DFT results

trigonal Al3NPAs (P3m1) was studied in DFT-LDA (remark: without LO-TO splitting), where its highest phonon wavenumber at q = 0 (without LO–TO splitting) equals 676 cm-1. trigonal Al2Cu (P-3m1) (+0.5% strain applied along the [1-100] axis) was studied in GGA-PBEsol (remark: without LO-TO splitting), where its highest phonon wavenumber at q = 0 (without LO–TO splitting) equals 347 cm-1.